Calculations on a Zn atom (with a share of the trapped electrons; neighbours O at 1.94, 2.08 and 2.15 Å; nearest metal Zn at 2.46 Å; 4.96 Å from the defect) at interstitial H (charge -1; as a hydroxyl; nearest metals Zn at 2.4 Å, Zn at 2.4 Å, Zn at 2.7 Å, Zn at 2.9 Å and Ga at 3.3 Å) in gallium zinc oxide (amorphous, 1 Ga per 2 Zn) with HSE06 ΔSCF on r²SCAN geometries (remark: not checked against measurements; a learned potential made the glass; metals trap two of the electrons, and in HSE06 such forms are almost never as stable as charge +1; includes a lasting rearrangement of the glass; without the cell's charged background, about 0.2 eV higher per unit of positive charge) yield a core-electron binding energy shift ΔCEBE of Zn 2p from the Zn mean in the defect-free film of 0.05 eV.

Calculations on a Zn atom (with a share of the trapped electrons; neighbours O at 1.92, 1.99 and 2.04 Å; nearest metal Zn at 2.47 Å; 1.81 Å from the defect) at an O vacancy with one H 2.7 Å away (charge -1; as H on metal; the missing O was bonded to 1 In and 2 Zn; the metals nearest to the vacant site are Zn at 1.2 Å, Zn at 1.8 Å, In at 2.3 Å, Ga at 2.9 Å and Ga at 2.9 Å) in amorphous InGaZnO4 with r²SCAN ΔSCF (remark: not checked against measurements; a learned potential made the glass; metals trap two of the electrons, and in HSE06 such forms are almost never as stable as charge +1; without the cell's charged background, about 0.2 eV higher per unit of positive charge) yield a core-electron binding energy shift ΔCEBE of Zn 2p from the Zn mean in the defect-free film of -0.41 eV.

Calculations on a Zn atom (neighbours O at 1.88, 1.93, 2.01 and 2.25 Å; nearest metal Ga at 2.84 Å; 2.48 Å from the defect) at interstitial H (charge +1; as a hydroxyl; nearest metals Ga at 2.3 Å, Zn at 2.4 Å, Zn at 2.5 Å, Ga at 2.7 Å and Ga at 2.8 Å) in gallium zinc oxide (amorphous, 1 Ga per 1 Zn) with LAK ΔSCF on r²SCAN geometries (remark: not checked against measurements; a learned potential made the glass; without the cell's charged background, about 0.2 eV higher per unit of positive charge) yield a core-electron binding energy shift ΔCEBE of Zn 2p from the Zn mean in the defect-free film of 0.71 eV.

Calculations on a Zn atom (neighbours O at 1.95, 1.96 and 2.10 Å; H at 1.64 Å; nearest metal Ga at 2.91 Å; 1.64 Å from the defect) at an O vacancy holding one H (charge +1; as H on metal; the missing O was bonded to 2 Ga and 1 Zn; nearest metals Ga at 1.6 Å, Zn at 1.9 Å, Ga at 2.1 Å, Zn at 3.4 Å and Zn at 3.7 Å) in amorphous Ga-Zn oxide (Ga:Zn = 2:1) with r²SCAN ΔSCF (remark: not checked against measurements; a learned potential made the glass; without the cell's charged background, about 0.2 eV higher per unit of positive charge) yield a core-electron binding energy shift ΔCEBE of Zn 2p from the Zn mean in the defect-free film of -0.03 eV.

With HSE06 ΔSCF on r²SCAN geometries, we obtain for a Zn atom (with a share of the trapped electrons; neighbours O at 2.03 and 2.10 Å; H at 1.58 Å; nearest metal Zn at 2.66 Å; 1.28 Å from the defect) at an O vacancy holding one H (charge -1; as H on metal; the missing O was bonded to 1 In and 3 Zn; nearest metals Zn at 1.3 Å, In at 2.0 Å, Zn at 2.1 Å, Zn at 2.3 Å and Zn at 3.1 Å) in indium zinc oxide (amorphous, 1 In per 3 Zn) (remark: not checked against measurements; a learned potential made the glass; it may ionize in a larger cell; metals trap two of the electrons, and in HSE06 such forms are almost never as stable as charge +1; without the cell's charged background, about 0.2 eV higher per unit of positive charge) a core-electron binding energy shift ΔCEBE of Zn 2p from the Zn mean in the defect-free film of 0.41 eV.

Calculations on a Zn atom (neighbours O at 1.92, 1.95 and 1.96 Å; H at 1.57 Å; nearest metal Zn at 2.93 Å; 1.57 Å from the defect) at interstitial H (charge -1; as H on metal; nearest metals Zn at 1.6 Å, Zn at 1.7 Å, Zn at 2.8 Å, Zn at 3.1 Å and Zn at 3.2 Å) in gallium zinc oxide (amorphous, 1 Ga per 5 Zn) with r²SCAN ΔSCF (remark: not checked against measurements; a learned potential made the glass; usually not the lowest form at this charge; includes a lasting rearrangement of the glass; without the cell's charged background, about 0.2 eV higher per unit of positive charge) yield a core-electron binding energy shift ΔCEBE of Zn 2p from the Zn mean in the defect-free film of -0.36 eV.

With r²SCAN ΔSCF, we obtain for a Zn atom (with a share of the trapped electrons; neighbours O at 1.90 and 2.01 Å; nearest metal In at 2.55 Å; 1.17 Å from the defect) at an O vacancy (charge 0; the missing O was bonded to 1 In and 2 Zn; nearest metals Zn at 1.2 Å, In at 1.8 Å, Zn at 2.5 Å, Zn at 3.3 Å and Zn at 3.3 Å) in amorphous In-Ga-Zn oxide (In:Ga:Zn = 2:1:3) (remark: not checked against measurements; a learned potential made the glass) a core-electron binding energy shift ΔCEBE of Zn 2p from the Zn mean in the defect-free film of 0.61 eV.